titanium nitride (No. 225), vacancy-mediated migration of Pt, substitutional on the N site, paired with a N vacancy, chemical potentials limited by the elemental phases or spontaneous vacancy formation, competing compounds neglected / RPBE on r2SCAN geometries (remark: the same calculation in r2SCAN missed its lab check; diffusion in real samples may be far faster) / Q with thermal equilibrium vacancies (Ti-rich limit): 3.03 eV / Q with thermal equilibrium vacancies (N-rich limit): 4.79 eV
ditungsten carbide (No. 162), vacancy-mediated migration of Co, substitutional on the W site, paired with a W vacancy, chemical potentials limited by the elemental phases or spontaneous vacancy formation, competing compounds neglected / RPBE on r2SCAN geometries (remark: the same calculation in r2SCAN missed its lab check; a lower path may be missing; diffusion in real samples may be far faster) / Q with thermal equilibrium vacancies (W-rich limit): 3.78 eV / Q with thermal equilibrium vacancies (C-rich limit): 3.73 eV
TiAl3 (I4/mmm), Si migration by the vacancy mechanism, on Al's site, paired with a vacancy of Al, rich limits set by the pure elements or spontaneous vacancies, ignoring other compounds / PBEsol on r2SCAN geometries (remark: the same calculation in r2SCAN missed its lab check; an upper bound; diffusion in real samples may be far faster) / Q with thermal equilibrium vacancies (Ti-rich limit): 2.83 eV / Q with thermal equilibrium vacancies (Al-rich limit): 3.37 eV
zirconium (No. 194), vacancy-mediated migration of Si, Zr-site substitutional–vacancy pair, vacancy also on the Zr site / optB86b-vdW on r2SCAN geometries (remark: the same calculation in r2SCAN missed its lab check on differences between solutes) / Ea for diffusion, equilibrium cv: 3.25 eV / activation energy of diffusion at a fixed vacancy concentration: 1.08 eV
niobium (No. 229), vacancy-mediated migration of Co, Nb-site substitutional–vacancy pair, vacancy also on the Nb site / PBEsol on r2SCAN geometries (remark: the same calculation in r2SCAN missed its lab check on differences between solutes) / Ea for diffusion, equilibrium cv: 4.15 eV / activation energy of diffusion at a fixed vacancy concentration: 1.29 eV
tantalum disilicide (No. 180), vacancy-mediated migration of W, substitutional on the Ta site, paired with a Ta vacancy, chemical potentials limited by the elemental phases or spontaneous vacancy formation, competing compounds neglected / RPBE on r2SCAN geometries (remark: the same calculation in r2SCAN missed its lab check; a lower path may be missing; diffusion in real samples may be far faster) / Q with thermal equilibrium vacancies (Ta-rich limit): 8.29 eV / Q with thermal equilibrium vacancies (Si-rich limit): 6.95 eV
titanium disilicide (No. 70), vacancy-mediated migration of Al, substitutional on the Si site, paired with a Si vacancy, a < b < c setting, chemical potentials limited by the elemental phases or spontaneous vacancy formation, competing compounds neglected / DFT-r2SCAN (remark: this method missed its lab check; diffusion in real samples may be far faster) / Q with thermal equilibrium vacancies (Ti-rich limit): 2.39 eV / Q with thermal equilibrium vacancies (Si-rich limit): 3.18 eV
Ti3SiC2 (P63/mmc), Ru migration by the vacancy mechanism, on Si's site, paired with a vacancy of Si / RPBE on r2SCAN geometries (remark: the same calculation in r2SCAN missed its lab check; a lower path may be missing; diffusion in real samples may be far faster) / diffusion activation energy at the equilibrium vacancy concentration, bulk Si reference: 2.68 eV